We ran scalar-relativistic r2SCAN on a single gas-phase pair of neutral Ne and Cu atoms (lowest electronic state found, head-on collision, by centre-of-mass energy) (remark: not checked against measurements) and found that its r_min at 1000 eV is 0.4125 Å and its r_min at 3000 eV is 0.2699 Å.

We ran scalar-relativistic LDA on an isolated pair of neutral Rh and Hf atoms (lowest electronic state found, head-on collision, by centre-of-mass energy) (remark: not checked against measurements) and found that its r_min at 300 eV is 0.933 Å, its r_min at 1000 eV is 0.711 Å and its r_min at 3000 eV is 0.526 Å.

When a single gas-phase pair of neutral Ga and Br atoms (lowest electronic state found, head-on collision, by centre-of-mass energy) is calculated with scalar-relativistic PBE0 (remark: not checked against measurements), the r_min at 1000 eV is 0.595 Å and the r_min at 3000 eV is 0.414 Å.

We ran scalar-relativistic MP2 on a single gas-phase pair of neutral B and Ar atoms (lowest electronic state found, head-on collision, by centre-of-mass energy) (remark: not checked against measurements) and found that its r_min at 1000 eV is 0.2954 Å and its r_min at 3000 eV is 0.1671 Å.

We ran scalar-relativistic ωB97M-V on a single gas-phase pair of neutral Ge and Au atoms (lowest electronic state found, head-on collision, by centre-of-mass energy) (remark: not checked against measurements) and found that its r_min at 1000 eV is 0.678 Å and its r_min at 3000 eV is 0.501 Å.

We ran scalar-relativistic CCSD(T) on a single gas-phase pair of neutral H and Cl atoms (lowest electronic state found, head-on collision, by centre-of-mass energy) (remark: not checked against measurements) and found that its r_min at 1 eV is 0.883 Å, its r_min at 3 eV is 0.842 Å, its r_min at 10 eV is 0.745 Å, its r_min at 30 eV is 0.605 Å, its r_min at 100 eV is 0.4148 Å and its r_min at 300 eV is 0.2433 Å.

When a single gas-phase pair of neutral Mg and Os atoms (lowest electronic state found, head-on collision, by centre-of-mass energy) is calculated with scalar-relativistic LDA (remark: not checked against measurements), the r_min at 300 eV is 0.771 Å, the r_min at 1000 eV is 0.545 Å and the r_min at 3000 eV is 0.3772 Å.

We ran scalar-relativistic r2SCAN on a single gas-phase pair of neutral Ar and Xe atoms (lowest electronic state found, head-on collision, by centre-of-mass energy) (remark: this method missed its lab check on noble gases' repulsion below 80 eV) and found that its r_min at 1000 eV is 0.601 Å and its r_min at 3000 eV is 0.4065 Å.

When a single gas-phase pair of neutral Mo and Ag atoms (lowest electronic state found, head-on collision, by centre-of-mass energy) is calculated with scalar-relativistic CCSD(T) (remark: not checked against measurements), the r_min at 1 eV is 2.063 Å, the r_min at 30 eV is 1.448 Å, the r_min at 100 eV is 1.160 Å, the r_min at 300 eV is 0.922 Å and the r_min at 1000 eV is 0.693 Å.

We ran scalar-relativistic Hartree-Fock on a single gas-phase pair of neutral Ne and Cd atoms (lowest electronic state found, head-on collision, by centre-of-mass energy) (remark: not checked against measurements) and found that its r_min at 1 eV is 2.194 Å, its r_min at 3 eV is 1.826 Å, its r_min at 10 eV is 1.502 Å, its r_min at 30 eV is 1.246 Å, its r_min at 100 eV is 0.966 Å and its r_min at 300 eV is 0.715 Å.

We ran scalar-relativistic CCSD(T) on a single gas-phase pair of neutral Na and Ta atoms (lowest electronic state found, head-on collision, by centre-of-mass energy) (remark: not checked against measurements; lacks spin-orbit coupling, which matters here) and found that its r_min at 30 eV is 1.279 Å and its r_min at 100 eV is 0.980 Å.

When a homonuclear pair of neutral tin atoms in isolation (lowest electronic state found, head-on collision, by centre-of-mass energy) is calculated with scalar-relativistic LDA (remark: not checked against measurements), the r_min at 1 eV is 1.978 Å, the r_min at 3 eV is 1.890 Å, the r_min at 10 eV is 1.713 Å, the r_min at 30 eV is 1.492 Å, the r_min at 100 eV is 1.226 Å and the r_min at 300 eV is 0.987 Å.

When a single gas-phase pair of neutral F and Rh atoms (lowest electronic state found, head-on collision, by centre-of-mass energy) is calculated with scalar-relativistic ωB97M-V (remark: not checked against measurements), the r_min at 1000 eV is 0.4648 Å and the r_min at 3000 eV is 0.3035 Å.

We ran scalar-relativistic r2SCAN on a single gas-phase pair of neutral La and Hg atoms (lowest electronic state found, head-on collision, by centre-of-mass energy) (remark: not checked against measurements) and found that its r_min at 300 eV is 1.039 Å, its r_min at 1000 eV is 0.784 Å and its r_min at 3000 eV is 0.577 Å.

When an isolated pair of neutral Sc and Kr atoms (lowest electronic state found, head-on collision, by centre-of-mass energy) is calculated with scalar-relativistic PBE0 (remark: not checked against measurements), the r_min at 1 eV is 2.389 Å, the r_min at 3 eV is 2.057 Å, the r_min at 10 eV is 1.718 Å, the r_min at 30 eV is 1.408 Å, the r_min at 100 eV is 1.077 Å and the r_min at 300 eV is 0.808 Å.

When a single gas-phase pair of neutral Xe and Cs atoms (lowest electronic state found, head-on collision, by centre-of-mass energy) is calculated with scalar-relativistic ωB97M-V (remark: not checked against measurements), the r_min at 1000 eV is 0.757 Å and the r_min at 3000 eV is 0.540 Å.